At the DFT (r2SCAN) level, the (010) surface of Y2NiGe (P21/m) (4.1 Å film) shows a mean nearest-neighbour (NN) spacing of 2.524 Å, a vertical distance between the film's topmost and bottommost nuclei of 2.077 Å and a shortest interatomic contact of 2.495 Å.
At the r²SCAN+D3(BJ) level, a 2D sheet of V2O5 (#14) (1 ML) shows a mean nearest-neighbour (NN) spacing of 1.654 Å, a height difference Δz between the highest and lowest atoms of 3.839 Å, a cell parameter a of 5.193 Å and a b-axis lattice constant of 10.02 Å.
According to DFT (r2SCAN), the (11-20) surface of Pd2Ga2Al (P-3m1) (8.4 Å film) has a mean nearest-neighbour (NN) spacing of 2.521 Å, a vertical distance between the film's topmost and bottommost nuclei of 6.386 Å and a shortest interatomic contact of 2.506 Å.
According to hybrid DFT (HSE06), the (0 0 1) facet of CoGeO3 (#15) (9.9 Å thick) has a mean nearest-neighbour (NN) spacing of 1.785 Å, a vertical distance between the film's topmost and bottommost nuclei of 9.035 Å and a shortest interatomic contact of 1.699 Å.
According to hybrid DFT (HSE06), the (0001) facet of SrAg2S2 (#164) (6.9 Å thick) has a mean nearest-neighbour (NN) spacing of 2.646 Å, a vertical distance between the film's topmost and bottommost nuclei of 4.667 Å and a shortest interatomic contact of 2.546 Å.
According to DFT (r2SCAN), the (10-11) surface of Pt6Ga8Ge (R-3) (11.8 Å film) has a mean nearest-neighbour (NN) spacing of 2.478 Å, a vertical distance between the film's topmost and bottommost nuclei of 11.17 Å and a shortest interatomic contact of 2.455 Å.
According to DFT (r2SCAN), the (1 0 0) facet of Li2CN2 (#139) (3.7 Å thick) has a mean nearest-neighbour (NN) spacing of 1.527 Å, a vertical distance between the film's topmost and bottommost nuclei of 1.679 Å and a shortest interatomic contact of 1.230 Å.
According to DFT (PBEsol), a (100) film of CaZn2GaSi (about 8 Å thick (on the ordered crystal's own axes), with Ba for the outermost Ca) has a mean nearest-neighbour (NN) spacing of 2.645 Å, a height difference Δz between the highest and lowest atoms of 6.723 Å and a dNN between a substituted site and the rest of the film of 3.361 Å.
At the DFT (r2SCAN) level, the (11-20) facet of BaGeAs (#187) (13.7 Å thick) shows a mean nearest-neighbour (NN) spacing of 2.768 Å, a vertical distance between the film's topmost and bottommost nuclei of 12.55 Å and a shortest interatomic contact of 2.433 Å.
According to DFT (r2SCAN), the (1 1 0) facet of RuIr4 (#87) (8.5 Å thick) has a mean nearest-neighbour (NN) spacing of 2.603 Å, a vertical distance between the film's topmost and bottommost nuclei of 7.391 Å and a shortest interatomic contact of 2.572 Å.
According to DFT (PBEsol), the (0 1 0) facet of YScFe2CGe2 (#8) (9.6 Å thick) has a mean nearest-neighbour (NN) spacing of 2.097 Å, a vertical distance between the film's topmost and bottommost nuclei of 8.027 Å and a shortest interatomic contact of 1.725 Å.
At the DFT (PBEsol) level, a (010) thin film of WIrRh (film thickness ~9 Å, plane indexed on the ordered lattice, Ni replacing the outermost Ir atoms) shows a mean nearest-neighbour (NN) spacing of 2.562 Å, a height difference Δz between the highest and lowest atoms of 6.445 Å and a dNN between a substituted site and the rest of the film of 2.550 Å.